Calculated properties

Formula  Space group  Functional  Remark  Formation energy [eV/atom]
orthorhombic TaTiCo5Ru  Pmm2  r2SCAN+rVV10  doubtful: it includes the strain energy of another functional's geometry  -0.02